Computed values

When the elementary step TiBr* → Ti* + Br* on C49-TiSi₂(021) with Si termination (cell axes a < c < b) is calculated with RPBE//rev-vdW-DF2 (remark: this method puts whole depositions too far uphill), the reaction energy (each species adsorbed separately) is 0.83 eV. When interstitial N next to interstitial N in 4H-SiC [P63mc] (4H polytype, charge -1, spin 1/2, about C1 symmetry, nucleus: C with 4 Si at 1.83 to 1.96 Å, 2.3 Å from the atom with the most spin) is calculated with HSE06 (remark: this charge is never the stable one), the principal ¹³C hyperfine value (smallest in size) is 65.7 MHz, the principal ¹³C hyperfine value (middle in size) is 66.7 MHz, the principal ¹³C hyperfine value (largest in size) is 101 MHz and the core-polarization part of the isotropic ¹³C hyperfine coupling is -11.7 MHz. When one added water molecule (whole or as two hydroxyls) in amorphous In-Zn oxide (In:Zn = 1:1) (at a site beside a void where it rests at charge 0 as two hydroxyls, with O bonded to Zn at 1.99 Å, Zn at 2.12 Å, Zn at 2.47 Å, and O bonded to Zn at 2.02 Å, In at 2.22 Å, Zn at 2.36 Å, Fermi level at the conduction band minimum, against water vapour) is calculated with HISS (remark: a learned potential made the glass; not checked against measurements, and a related check on crystals missed; without dispersion; one site in one model), the formation energy (charge 0) is -0.90 eV. We ran rev-vdW-DF2 on scission of surface-bound COOH into surface-bound CO and OH on Mo(110) (remark: not checked against measurements) and found that its reaction energy (each species adsorbed separately) is -1.19 eV.